NaTl2BiI6 (space group R3), lead incorporated on the thallium sublattice (site 1 of 2), 25% Pb
functional: AM05
net spin magnetic moment per cell: 1 Bohr magnetons
highest spin magnetic moment among all atomic sites: 0.399 Bohr magnetons

Cs2PdH2 (space group I4/mmm), neutral hydrogen vacancy, 25-atom cell
functional: optPBE-vdW
net spin magnetic moment per cell: 0.999 Bohr magnetons
highest spin magnetic moment among all atomic sites: 0.178 Bohr magnetons

Hg2ZnS3 (space group C2), gallium incorporated on the mercury sublattice, 12.5% Ga
functional: LDA
remark: doubtful: the moment doesn't fit the electron count, so bands are partly filled on this k-mesh
net spin magnetic moment per cell: 0.528 Bohr magnetons
highest spin magnetic moment among all atomic sites: 0.178 Bohr magnetons

KTlTe2 (space group I4/mcm), lead incorporated on the thallium sublattice, 1 in 8
functional: LDA
remark: doubtful
net spin magnetic moment per cell: 0.302 Bohr magnetons
highest spin magnetic moment among all atomic sites: 0.022 Bohr magnetons